DFT results

B4 Ta1 Zr1 (Immm)
functional: MS2
computed band-gap energy: 0.00 eV

K2MgZnAu2Se4 (C222)
functional: r2SCAN+D3(BJ)
remark: doubtful
effective mass of electrons: 0.39 m₀

Sr2PdPtSn6 (Amm2)
functional: PET-OMAD-S (machine-learned potential)
cell volume per atom: 25.7 Å^3/atom

P1 V3 (Pm3̄n)
functional: PET-MAD-S 1.6 (machine-learned potential)
lowest Γ-point phonon frequency excluding acoustic modes (imaginary reported as negative): 198.0 cm^-1